[transition-state theory on r2SCAN+rVV10] TiN (100), bare, reaction WF6 → WF5* + F* at a full inhibitor layer of butanethiol (bound by BuSH → C4H9S* + ½ H2; 5.6 per nm²), 1.78 nm² slab cell, gas phase at 10 Pa (remark: not checked against measurements; an unconfirmed saddle; other bonds change too; the inhibitors move aside, over an unknown barrier; the reference layer relaxed to a lower form; with estimated vibrations): log10 k_r (reverse reaction, k_r in s⁻¹) at 400 °C = 1.0